| formula | space group | functional | exfoliation energy [meV/Å²] | exfoliation energy [meV/atom] | layer step in vacuum level [eV] | layer thickness between outermost nuclei [Å] |
|---|---|---|---|---|---|---|
| Ra(PF6)2 | P1 | r2SCAN+rVV10 | 9.3 | 15 | 0.03 | 7.09 |